First-principles data

ωB97M-V//ωB97X-D3(BJ) run on C2F5⁺ + Br + 2e⁻ channel in electron ionization of gaseous C2F5Br, parent molecule: bromopentafluoroethane finished: reaction threshold energy from thermochemistry at 0 K = 12.03 eV
PBE0-D3(BJ)//ωB97X-D3(BJ) run on gas-phase ion-pair formation e⁻ + SnMe2(NH2)2 → SnMe(NH2)2⁺ + CH3⁻ + e⁻ (remark: not checked against measurements) finished: reaction threshold energy from thermochemistry at 0 K = 9.10 eV